{"formula": "wurtzite GaN co-doped with Mg (25% of cation sites) and Ti (25% of cation sites)", "case": "stress-free, one quasi-random Ga24Mg12Ti12N48 cell", "xc": "HSE06 hybrid DFT", "remark": "the same calculation in r2SCAN+rVV10 missed its lab check", "in-plane optical dielectric constant (perpendicular to c)": 5.44, "out-of-plane optical dielectric constant (parallel to c)": 5.60}
{"formula": "wurtzite GaN with Sc on 58.3% of the cation sites", "case": "stress-free, one quasi-random Sc28Ga20N48 cell", "xc": "DFT-LDA", "remark": "the same calculation in r2SCAN+rVV10 missed its lab check", "in-plane optical dielectric constant (perpendicular to c)": 6.66, "out-of-plane optical dielectric constant (parallel to c)": 7.15}
{"formula": "wurtzite-structure Ga0.75Sc0.25N with 2.08% of its cation sites occupied by Gd", "case": "stress-free, one quasi-random Ga35Sc12GdN48 cell", "xc": "GGA-PBEsol", "remark": "the same calculation in r2SCAN+rVV10 missed its lab check", "in-plane optical dielectric constant (perpendicular to c)": 6.23, "out-of-plane optical dielectric constant (parallel to c)": 6.40}
{"formula": "wurtzite-structure Ga0.75Sc0.25N with 8.33% of its cation sites occupied by Lu", "case": "stress-free, one quasi-random Ga32Sc12Lu4N48 cell", "xc": "r²SCAN+rVV10", "remark": "this method missed its lab check", "in-plane optical dielectric constant (perpendicular to c)": 5.78, "out-of-plane optical dielectric constant (parallel to c)": 5.93}
{"formula": "wurtzite-structure AlN with 41.7% of its cation sites occupied by In", "case": "stress-free, one quasi-random Al28In20N48 cell", "xc": "r²SCAN+rVV10", "remark": "this method missed its lab check", "in-plane optical dielectric constant (perpendicular to c)": 5.25, "out-of-plane optical dielectric constant (parallel to c)": 5.49}
{"formula": "wurtzite-structure AlN with 33.3% of its cation sites occupied by La", "case": "(0001) film at -3% biaxial strain, one quasi-random Al32La16N48 cell", "xc": "GGA-PBEsol", "remark": "the same calculation in r2SCAN+rVV10 missed its lab check", "in-plane optical dielectric constant (perpendicular to c)": 6.76, "out-of-plane optical dielectric constant (parallel to c)": 6.82}
{"formula": "wurtzite AlN co-doped with Sr (8.33% of cation sites) and Ti (8.33% of cation sites)", "case": "stress-free, one quasi-random Al40Sr4Ti4N48 cell", "xc": "HSE06 hybrid DFT", "remark": "the same calculation in r2SCAN+rVV10 missed its lab check", "in-plane optical dielectric constant (perpendicular to c)": 4.62, "out-of-plane optical dielectric constant (parallel to c)": 4.85}
{"formula": "wurtzite AlN co-doped with Mg (16.7% of cation sites) and Si (16.7% of cation sites)", "case": "stress-free, one quasi-random Al32Mg8Si8N48 cell", "xc": "HSE06 hybrid DFT", "remark": "the same calculation in r2SCAN+rVV10 missed its lab check", "in-plane optical dielectric constant (perpendicular to c)": 4.16, "out-of-plane optical dielectric constant (parallel to c)": 4.33}